We ran scalar-relativistic r2SCAN on an isolated pair of neutral Cs and Hg atoms (lowest electronic state found, classical scattering by the repulsive part of the potential, Hg striking Cs at rest, by laboratory energy) (remark: not checked against measurements) and found that its S_n at 251 eV is 738 eV Å², its S_n at 753 eV is 1440 eV Å², its S_n at 2509 eV is 2810 eV Å² and its S_n at 7528 eV is 4700 eV Å².

When the isolated neutral Cs–Cs diatomic system (lowest electronic state found, classical scattering by the repulsive part of the potential, Cs striking Cs at rest, by laboratory energy) is calculated with scalar-relativistic r2SCAN (remark: not checked against measurements), the S_n at 200 eV is 718 eV Å², the S_n at 600 eV is 1270 eV Å², the S_n at 2000 eV is 2220 eV Å² and the S_n at 6000 eV is 3480 eV Å².

We ran scalar-relativistic r2SCAN on an isolated B⁰–Sb⁰ atom pair (lowest-energy state found, classical scattering from the repulsive branch, B incident on Sb at rest, as a function of laboratory energy) (remark: not checked against measurements) and found that its S_n at 109 eV is 43.4 eV Å², its S_n at 327 eV is 72.8 eV Å², its S_n at 1089 eV is 113 eV Å² and its S_n at 3266 eV is 144 eV Å².

We ran scalar-relativistic r2SCAN on the isolated neutral Cl–Cl diatomic system (lowest electronic state found, classical scattering by the repulsive part of the potential, Cl striking Cl at rest, by laboratory energy) (remark: not checked against measurements) and found that its S_n at 200 eV is 329 eV Å², its S_n at 600 eV is 575 eV Å², its S_n at 2000 eV is 829 eV Å² and its S_n at 6000 eV is 1070 eV Å².

We ran scalar-relativistic r2SCAN on an isolated pair of neutral K and Co atoms (lowest electronic state found, classical scattering by the repulsive part of the potential, K striking Co at rest, by laboratory energy) (remark: not checked against measurements) and found that its S_n at 166 eV is 238 eV Å², its S_n at 499 eV is 430 eV Å², its S_n at 1663 eV is 777 eV Å² and its S_n at 4990 eV is 1120 eV Å².

We ran scalar-relativistic r2SCAN on an isolated pair of neutral P and Te atoms (lowest electronic state found, classical scattering by the repulsive part of the potential, Te striking P at rest, by laboratory energy) (remark: not checked against measurements) and found that its S_n at 512 eV is 699 eV Å², its S_n at 1536 eV is 1230 eV Å², its S_n at 5120 eV is 2100 eV Å² and its S_n at 15359 eV is 3000 eV Å².

When an isolated Ni⁰–Re⁰ atom pair (lowest-energy state found, classical scattering from the repulsive branch, Re incident on Ni at rest, as a function of laboratory energy) is calculated with scalar-relativistic r2SCAN (remark: not checked against measurements), the S_n at 417 eV is 613 eV Å², the S_n at 1252 eV is 1220 eV Å², the S_n at 4173 eV is 2390 eV Å² and the S_n at 12518 eV is 4050 eV Å².

When an isolated Al⁰–In⁰ atom pair (lowest-energy state found, classical scattering from the repulsive branch, Al incident on In at rest, as a function of laboratory energy) is calculated with scalar-relativistic r2SCAN (remark: not checked against measurements), the S_n at 123 eV is 144 eV Å², the S_n at 370 eV is 263 eV Å², the S_n at 1235 eV is 439 eV Å² and the S_n at 3705 eV is 627 eV Å².

We ran scalar-relativistic r2SCAN on an isolated Be⁰–Pb⁰ atom pair (lowest-energy state found, classical scattering from the repulsive branch, Pb incident on Be at rest, as a function of laboratory energy) (remark: not checked against measurements) and found that its S_n at 2399 eV is 527 eV Å², its S_n at 7197 eV is 880 eV Å², its S_n at 23991 eV is 1340 eV Å² and its S_n at 71973 eV is 1750 eV Å².

We ran scalar-relativistic r2SCAN on an isolated Zn⁰–Au⁰ atom pair (lowest-energy state found, classical scattering from the repulsive branch, Zn incident on Au at rest, as a function of laboratory energy) (remark: not checked against measurements) and found that its S_n at 133 eV is 232 eV Å², its S_n at 400 eV is 448 eV Å², its S_n at 1332 eV is 841 eV Å² and its S_n at 3996 eV is 1420 eV Å².

When an isolated Sr⁰–Te⁰ atom pair (lowest-energy state found, classical scattering from the repulsive branch, Sr incident on Te at rest, as a function of laboratory energy) is calculated with scalar-relativistic r2SCAN (remark: not checked against measurements), the S_n at 169 eV is 466 eV Å², the S_n at 506 eV is 846 eV Å², the S_n at 1687 eV is 1530 eV Å² and the S_n at 5060 eV is 2410 eV Å².

When an isolated Ar⁰–Ta⁰ atom pair (lowest-energy state found, classical scattering from the repulsive branch, Ar incident on Ta at rest, as a function of laboratory energy) is calculated with scalar-relativistic r2SCAN (remark: not checked against measurements), the S_n at 122 eV is 156 eV Å², the S_n at 366 eV is 284 eV Å², the S_n at 1221 eV is 503 eV Å² and the S_n at 3662 eV is 779 eV Å².